Task: estimate the LAK on r²SCAN geometries result for a Zn atom (bonded to 5 O; 3.04 Å from the defect) at interstitial H (charge -1; as a hydroxyl; nearest metals Zn at 2.3 Å, Zn at 2.5 Å, In at 2.6 Å, In at 2.6 Å and Ga at 3.0 Å) in non-crystalline InGaZnO4 formed by cooling at 3 kelvin per picosecond (remark: such values missed their lab check; a learned potential made the glass; it may ionize in a larger cell; metals trap two of the electrons, and in HSE06 such forms are almost never as stable as charge +1).
Answer: ⁶⁷Zn quadrupolar coupling constant C_Q -15.6 MHz

Task: estimate the transition-state theory on r²SCAN+rVV10 result for the reaction OH* + aniline → NHPh* + H2O on a-SiO2 (4.1 OH/nm²) (1.45 nm² slab cell, gas phase at 10 Pa) (remark: this method missed its lab check on sticking probabilities; one patch of a glass that a learned potential made; the slab has a lower form).
Answer: log10 of the net rate per site in s⁻¹ at 150 °C, ignoring competing reactions -8.8, log10 of the net rate per site in s⁻¹ at 250 °C, ignoring competing reactions -7.3, log10 of the net rate per site in s⁻¹ at 350 °C, ignoring competing reactions -6.4 and log10 of the net rate per site in s⁻¹ at 450 °C, ignoring competing reactions -5.6

Task: estimate the optB88-vdW//rev-vdW-DF2 result for the reaction TaBr4* → TaBr3* + Br* on N-terminated ε-TaN(10-11) (remark: the same calculation in rev-vdW-DF2 missed its lab check).
Answer: forward activation barrier from the adsorbed reactant 0.24 eV

Task: estimate the PBE0-D3(BJ)//ωB97X-D3(BJ) result for the gas-phase dissociative ionization e⁻ + HMe-amd → CH3NCCH3⁺ + NHMe + 2 e⁻ (parent molecule: N,N'-dimethylacetamidine).
Answer: thermodynamic threshold energy at 0 K 9.49 eV